Computed values

Sr2Mg6Al [C2/m] by DFT-r2SCAN -> distance between the nearest magnesium and aluminum atoms 2.81 angstrom, NN Mg–Mg separation 2.96 angstrom, distance between the nearest strontium and magnesium atoms 3.52 angstrom
(NH4)2Mn(SO4)F3 [P21/c] by r2SCAN+U+rVV10 -> n(N 2p) per atom summed over filled states 4.2, occupied N 2p band centre relative to the VBM -7.15 eV, n(H 1s) per atom summed over filled states 0.4, occupied H 1s band centre relative to the VBM -7.40 eV, n(Mn 3d) per atom summed over filled states 4.8, occupied Mn 3d band centre relative to the VBM -3.45 eV
Ba2RhAgGa [P4/nmm, #129] by DFT-r2SCAN -> abs. cross section per particle volume (small sphere in water, 400–700 nm) 30 μm²/μm³, abs. cross section per particle volume (small sphere in water, 700–1350 nm) 9.1 μm²/μm³
L10 PdAu by DFT-r2SCAN -> hyperbolic window width 0.00 eV, mean imaginary dielectric constant ε₂ due to interband transitions at wavelengths of 800 to 2500 nm 25
La2MoN3 [Immm] by DFT-r2SCAN -> EFG Vzz (La) 5.90 ×10²¹ V/m², asymmetry parameter η of the La EFG tensor 0.53, absolute value of eQV_zz/h at the lanthanum nucleus 29.4 MHz, max. NQR freq. (La) 6.11 MHz, EFG Vzz (Mo) 22.7 ×10²¹ V/m², asymmetry parameter η of the Mo EFG tensor 0.23
C30H40Br2O2S2 [P-1, #2] by r2SCAN+rVV10 -> effective hole mass along a direction 8° from the a axis 10 mₑ, hole mass mh at 10° off the b-axis 14 mₑ
SrLa2Ta2N6 [I4/mmm, #139] by DFT-r2SCAN -> average net Bader charge per Sr atom 1.52 e, average net Bader charge per La atom 1.90 e, average net Bader charge per Ta atom 2.43 e, average net Bader charge per N atom -1.70 e
Ti4Nb3Rh [Pmmm, #47] by DFT-r2SCAN -> distance between the nearest titanium and rhodium atoms 2.67 angstrom, distance between the nearest titanium and niobium atoms 2.77 angstrom
C5H6O2S3Se [P21/c] by r2SCAN+rVV10 -> mean atoms-in-molecules (AIM) basin volume for C 9.0 Å^3, mean atoms-in-molecules (AIM) basin volume for H 5.8 Å^3, mean atoms-in-molecules (AIM) basin volume for O 17.9 Å^3, mean atoms-in-molecules (AIM) basin volume for Se 34.0 Å^3, mean atoms-in-molecules (AIM) basin volume for S 17.9 Å^3
C8H6Br2CuN2 [C2/m, #12] by r2SCAN+rVV10 -> first-order pressure coefficient of the electronic gap -22.1 meV/GPa, theoretical slope of Eg versus the natural logarithm of volume 0.38 eV, theoretical hydrostatic deformation potential of the lowest direct gap (dE/d ln V) 0.26 eV, logarithmic volume derivative of the magnetic moment 0.15, bulk modulus of elasticity 17.1 GPa
CmMoO4Cl [Pc, #7] by DFT-r2SCAN -> energy above the convex hull 0.0 meV per atom, cohesive energy (E_coh) 5.80 eV per atom, density ρ 6.83 g cm⁻³, total magnetization 0.00 μB per formula unit, energy of formation including the spin-orbit interaction -2.635 eV per atom
CuZnS2 [P-4m2, #115] by DFT-r2SCAN -> ΔHf -0.57 eV per atom
ZnGa5Al4 [I4, #79] by DFT-r2SCAN -> n(Zn 3d) per atom summed over filled states 9.9, band center ε_3d − EF of occupied Zn states -7.99 eV, n(Ga 4s) per atom summed over filled states 1.2, band center ε_4s − EF of occupied Ga states -5.79 eV, n(Ga 4p) per atom summed over filled states 2.1, band center ε_4p − EF of occupied Ga states -3.69 eV
Y3RhCu3 [C2/m] by DFT-r2SCAN -> reflectivity (450 nm) 50 %, reflectivity (550 nm) 55 %, reflectivity (633 nm) 57 %, reflectivity (650 nm) 57 %
C4H6HgN8 [I41/a] by DFT-HSE06 -> theoretical Eg (direct) 5.49 eV, theoretical E_gap with SO coupling 5.37 eV, theoretical minimum direct band gap with spin-orbit coupling 5.45 eV
V6WSi [Pm-3, #200] by DFT-r2SCAN -> C11 317 GPa, C12 156 GPa, C44 86.1 GPa
Zn(IO3)2·2H2O [P-1, #2] by r2SCAN+rVV10 -> C44 30.9 GPa, C55 32.2 GPa, C66 17.1 GPa, C14 -0.4 GPa, C15 0.2 GPa, C16 -2.0 GPa
pyrite-type SnO2 by r2SCAN + SOC -> valence-band spin splitting 0.00 meV, spin-splitting parameter α of the valence band 0.00 eV Å, spin-splitting energy ΔE (CB) 0.00 meV, coefficient α of the linear-in-k spin splitting in the conduction band 0.00 eV Å
Ru3RhAl4 [P4/mmm, #123] by DFT-r2SCAN -> ΔHf -0.84 eV per atom
Tl2SnGeCl6 [Cm, #8] by r2SCAN+rVV10 shifted to the HSE06 gap -> refractive index (589 nm, nearly ⊥ bc plane) 2.11, refractive index for 589 nm light polarised parallel to the b-axis 2.13, refractive index (589 nm, 8° from c) 2.17
La2CuO4 [Cmce] by r2SCAN shifted to the HSE06 gap -> long-wavelength refractive index 2.19, electronic contribution to the dielectric constant 4.78, index of refraction at 589 nm 2.27, long-wavelength Δn 0.219, birefringence value (Δn) at λ = 589 nm 0.304, νd 16 [experiment: electronic permittivity = 5]
Th6Si2PTe3 [C2/m, #12] by r2SCAN+rVV10 -> wavelength of the dip in R(λ) 630 nm, reflectivity at the dip 27 %
Y4Ir2Ga [R-3m] by DFT-r2SCAN -> imaginary part of the interband dielectric function at 3 eV 11, imaginary part of the interband dielectric function at 5 eV 13
Ir6Sn5B2 [P-62m, #189] by DFT-r2SCAN (remark: metallic, and in good metals electrons carry most of the heat) -> B/G 2.72, longitudinal wave velocity 4.59 km/s, speed of sound (transverse waves) 2.28 km/s, Debye sound velocity vD 2.56 km/s, Debye temperature (ΘD) 299 K, minimum lattice contribution to the thermal conductivity 0.78 W/mK